DFT results

compound, system, functional, remark, result
"aminated monoclinic HfO2(001), with 3.8 bridging NH2 and 3.8 bridging OH per nm²", "reaction N-H* + RuO4 → N-RuO3(OH)* (with one of the surface's N pulled off it and onto the Ru in the product's settled form), 1.06 nm² cell", HSE06-D3(BJ)//r²SCAN+rVV10, r2SCAN+rVV10 missed its lab check on barriers; includes a rearrangement of the surface; the slab has a lower form, activation barrier (from the adsorbed state) 1.32 eV
β-Si3N4(0001) surface with 6.0 Cl atoms and 6.0 NH groups per nm², "reaction Cl* + HfCp(NMe2)3 → NMe2* + Hf(C5H5)Cl(NMe2)2 (HfCp(NMe2)3 = (cyclopentadienyl)tris(dimethylamido)hafnium), supercell area of 1.50 nm²", optB88-vdW//r²SCAN+rVV10, r2SCAN+rVV10 missed its lab check on barriers, activation barrier (from the adsorbed state) 2.69 eV; transition-state energy (relative to the separated reactants) 1.89 eV